Computed values

dicalcium aluminate (Ca2Al2O5) (Fmmm, No. 69) by DFT-r2SCAN -> electronic dielectric constant 3.20, ε_ion 7.61, index of refraction 1.79, double refraction 0.023, normal-incidence reflectance below the band gap 0.080, electronic polarisability 10.3 Å³ per formula unit
Cl5PbTl3 (P41, No. 76) by DFT-HSE06 -> electronic dielectric constant 4.45, index of refraction 2.11, double refraction 0.017, normal-incidence reflectance below the band gap 0.127, electronic polarisability 32.8 Å³ per formula unit
FHNaO4PSn (Pnma, No. 62) by DFT-HSE06 -> electronic dielectric constant 2.87, index of refraction 1.69, double refraction 0.124, normal-incidence reflectance below the band gap 0.066, electronic polarisability 10.5 Å³ per formula unit
F4MgZn (Pnc2, No. 30) by DFT-r2SCAN -> electronic dielectric constant 2.19, ε_ion 4.43, index of refraction 1.48, double refraction 0.010, normal-incidence reflectance below the band gap 0.037, electronic polarisability 4.48 Å³ per formula unit [measured: F4MgZn (phase not stated): refractive index 1.41 (single crystal, at 589 nm, along c)]
Ba2B2O5 (P-1) by DFT-r2SCAN -> electronic dielectric constant 2.87, ε_ion 6.35, index of refraction 1.70, double refraction 0.086, normal-incidence reflectance below the band gap 0.067, electronic polarisability 13.0 Å³ per formula unit
CdZnSe2 (I-42d) by r2SCAN and r2SCAN+rVV10 -> electronic dielectric constant 6.49, ε_ion 3.24, index of refraction 2.55, double refraction 0.023, normal-incidence reflectance below the band gap 0.190, electronic polarisability 15.6 Å³ per formula unit
hexagonal barium aluminate (P63, No. 173) by DFT-r2SCAN -> electronic dielectric constant 2.86, ε_ion 7.90, index of refraction 1.69, double refraction 0.001, normal-incidence reflectance below the band gap 0.066, electronic polarisability 9.51 Å³ per formula unit
GeSiO4 (I-4) by DFT-HSE06 -> electronic dielectric constant 2.31, index of refraction 1.52, double refraction 0.007, normal-incidence reflectance below the band gap 0.043, electronic polarisability 6.67 Å³ per formula unit
beta-titanium tribromide by DFT-HSE06 -> electronic dielectric constant 4.05, index of refraction 2.01, double refraction 0.354, normal-incidence reflectance below the band gap 0.113, electronic polarisability 14.0 Å³ per formula unit
CaZnO2 (Pnma) by DFT-HSE06 -> electronic dielectric constant 3.74, index of refraction 1.93, double refraction 0.016, normal-incidence reflectance below the band gap 0.101, electronic polarisability 5.42 Å³ per formula unit
yttrium oxyorthogermanate (Y2GeO5) (Pnma, No. 62) by DFT-HSE06 -> electronic dielectric constant 3.53, index of refraction 1.88, double refraction 0.032, normal-incidence reflectance below the band gap 0.093, electronic polarisability 11.4 Å³ per formula unit [measured: Y2GeO5 (phase not stated): refractive index 1.848]
GePdSe3 (C2/m, No. 12) by DFT-HSE06 -> electronic dielectric constant 8.21, index of refraction 2.87, double refraction 0.747, normal-incidence reflectance below the band gap 0.233, electronic polarisability 20.6 Å³ per formula unit
BaCaF4 (P4/mmm) by DFT-HSE06 -> electronic dielectric constant 2.19, index of refraction 1.48, double refraction 0.009, normal-incidence reflectance below the band gap 0.037, electronic polarisability 6.69 Å³ per formula unit
Cl3Nd5O10Te2 (C2/m, No. 12) by DFT-r2SCAN -> electronic dielectric constant 3.80, ε_ion 13.8, index of refraction 1.95, double refraction 0.112, normal-incidence reflectance below the band gap 0.103, electronic polarisability 42.5 Å³ per formula unit
HfO8Zr3 (P1, No. 1) by DFT-HSE06 -> electronic dielectric constant 4.63, index of refraction 2.15, double refraction 0.056, normal-incidence reflectance below the band gap 0.133, electronic polarisability 17.8 Å³ per formula unit
As2O9V3 (P4bm, No. 100) by DFT-HSE06 -> electronic dielectric constant 4.25, index of refraction 2.06, double refraction 0.004, normal-incidence reflectance below the band gap 0.120, electronic polarisability 21.2 Å³ per formula unit
Mn2O5Sr2 (Pbam, No. 55) by DFT-HSE06 -> electronic dielectric constant 4.88, index of refraction 2.21, double refraction 0.044, normal-incidence reflectance below the band gap 0.142, electronic polarisability 15.3 Å³ per formula unit
α-lithium zirconium phosphate by DFT-HSE06 -> electronic dielectric constant 2.77, index of refraction 1.66, double refraction 0.010, normal-incidence reflectance below the band gap 0.062, electronic polarisability 21.9 Å³ per formula unit
BaBi2Mg2 (P-3m1, No. 164) by r2SCAN and r2SCAN+rVV10 -> electronic dielectric constant 10.5, ε_ion 5.52, index of refraction 3.24, double refraction 0.001, normal-incidence reflectance below the band gap 0.279, electronic polarisability 30.7 Å³ per formula unit
keutschite (AgAsCu2S4) by DFT-r2SCAN -> electronic dielectric constant 12.0, ε_ion 1.98, index of refraction 3.47, double refraction 0.241, normal-incidence reflectance below the band gap 0.305, electronic polarisability 29.2 Å³ per formula unit
La6Ti2O5S8 (P21/m) by DFT-HSE06 -> electronic dielectric constant 6.15, index of refraction 2.48, double refraction 0.047, normal-incidence reflectance below the band gap 0.181, electronic polarisability 63.2 Å³ per formula unit
AgAlGe2O6 (C2/c) by DFT-HSE06 -> electronic dielectric constant 2.93, index of refraction 1.71, double refraction 0.049, normal-incidence reflectance below the band gap 0.069, electronic polarisability 12.9 Å³ per formula unit
PbZrO3 (Imma) by DFT-HSE06 -> electronic dielectric constant 5.53, index of refraction 2.35, double refraction 0.017, normal-incidence reflectance below the band gap 0.163, electronic polarisability 10.2 Å³ per formula unit [measured: PbZrO3 (Pbam): electronic permittivity 4.8, refractive index 2.2 (at 589 nm, greatest principal value)]
Ni2VO3(PO4) (Cm) by r2SCAN+U and HSE06 -> electronic dielectric constant 3.98, ε_ion 6.65, index of refraction 2.00, double refraction 0.049, normal-incidence reflectance below the band gap 0.110, electronic polarisability 14.5 Å³ per formula unit